r2SCAN+D4 predicts that In2AlSb3 (space group C2221) (remark: doubtful: it includes the strain energy of another functional's geometry) has an E_f of -0.22 eV atom⁻¹.
PBE predicts that BeZn2S2Se (space group P3m1) has an E_f of -0.77 eV atom⁻¹.